Calculated properties

RbPuBr5 (C2/c) | r2SCAN+rVV10 | hole effective mass along [101] 3.4 m₀ | hole eff. mass (b direction) 7.4 m₀
K2HgSnI4 (C2/m) | r2SCAN+rVV10 | effective mass of holes in a direction inclined at 8° to [101] 0.61 m₀ | hole eff. mass (b direction) 0.84 m₀ | effective mass of holes in a direction inclined at 16° to [10−1] 2.2 m₀
KCa2BiCl8 (P2/m) | r2SCAN+rVV10 | effective mass of holes in a direction inclined at 19° to [101] 1.3 m₀ | effective mass of holes in a direction inclined at 22° to [10−1] 2.9 m₀ | hole eff. mass (b direction) 5.7 m₀
Gd3YO6 (Cmc21) | r²SCAN | a-axis hole effective mass 2.9 m₀ | hole eff. mass (c direction) 3.5 m₀ | hole eff. mass (b direction) 4.1 m₀
Bi10Mo3O24 (C2) | r²SCAN | a-axis hole effective mass 5.3 m₀ | hole eff. mass (b direction) 14 m₀ | effective mass of holes along c* 16 m₀
Rb2NbNiS4 (Fddd) | r2SCAN+rVV10 | a-axis hole effective mass 10 m₀
beta-BiFeO3 (Pnma) | r2SCAN+U | hole eff. mass (b direction) 1.2 m₀ | a-axis hole effective mass 1.5 m₀ | hole eff. mass (c direction) 4.4 m₀
CsLiP2O6 (Fdd2) | r²SCAN | a-axis hole effective mass 26 m₀ | hole eff. mass (b direction) 35 m₀
Li3MnSbO6 (C2) | r2SCAN+U | hole eff. mass (b direction) 4.1 m₀ | effective mass of holes in a direction inclined at 13° to [101] 4.4 m₀ | effective mass of holes in a direction inclined at 13° to [10−1] 14 m₀
Na6Cu9(PO4)8 (P-1) | r²SCAN | m_h* (7° from b) 1.9 m₀ | effective mass of holes in a direction inclined at 27° to [10−1] 7.1 m₀ | effective mass of holes at 13° to the bc-plane normal 13 m₀
Pb3Si2B6O16 (P-1) | r²SCAN | hole effective mass at 6 degrees from the crystallographic a direction 2.0 m₀ | m_h* (8° from b) 4.9 m₀ | hole mass 5° off the ab-plane normal 15 m₀
ScTaS4 (C2/m) | r2SCAN+rVV10 | effective mass of holes at 3° to the bc-plane normal 0.32 m₀ | hole eff. mass (b direction) 1.1 m₀ | hole effective mass at 3 degrees from the crystallographic c direction 1.7 m₀
Ac3Cu2AlO9 (P-3m1) | r²SCAN | in-plane (ab) hole effective mass 2.2 m₀ | hole eff. mass (c direction) 1.8 m₀
CsLi2TeI (I4mm) | r2SCAN+rVV10 | in-plane (ab) hole effective mass 1.1 m₀ | hole eff. mass (c direction) 27 m₀
Na2BaSr2Sn2 (R-3m) | r²SCAN | in-plane (ab) hole effective mass 0.84 m₀ | hole eff. mass (c direction) 0.90 m₀
ordered CsNaPS3 (C2/m) | r2SCAN+rVV10 | hole eff. mass (b direction) 0.92 m₀ | a-axis hole effective mass 1.4 m₀ | effective mass of holes along c* 21 m₀
Nd3MnAlS7 (P63) | r²SCAN | in-plane (ab) hole effective mass 2.8 m₀ | hole eff. mass (c direction) 2.4 m₀
RbHgFe2Cl8 (C2/m) | r2SCAN+U+rVV10 | hole eff. mass (b direction) 4.4 m₀ | effective mass of holes in a direction inclined at 10° to [10−1] 7.1 m₀ | effective mass of holes in a direction inclined at 17° to [101] 9.3 m₀
CaMgHgF6 (P42nm) | r²SCAN | in-plane (ab) hole effective mass 1.8 m₀
Na2HoMoO4(PO4) (Ibca) | r²SCAN | hole eff. mass (b direction) 9.7 m₀ | a-axis hole effective mass 13 m₀ | hole eff. mass (c direction) 21 m₀
thorium nitride bromide (P4/nmm) | r2SCAN+rVV10 | in-plane (ab) hole effective mass 0.78 m₀
BaSn2Te3 (Pmc21) | r2SCAN+rVV10 | hole eff. mass (c direction) 0.57 m₀ | a-axis hole effective mass 0.92 m₀ | hole eff. mass (b direction) 1.3 m₀
Cs6Bi4O9 (P-1) | r²SCAN | hole effective mass at 2 degrees from the crystallographic a direction 9.2 m₀
C2H10MoN2O10S2 (C2/c) | r2SCAN+U+rVV10 | hole effective mass at 12 degrees from the crystallographic a direction 4.6 m₀ | hole mass 12° off the ab-plane normal 15 m₀ | hole eff. mass (b direction) 18 m₀